Simulation summary

TiV$_{2}$Ge$_{2}$ (titanium vanadium germanide) [P4/mbm] | AM05 | electronic density of states near the Fermi level (within about 0.4 eV): 0.605 states/eV per atom